Computed values

formula  symmetry  theory  formation energy per atom [eV atom⁻¹]
HfZrTa4Mo2C6  Pm  PBEsol  -0.54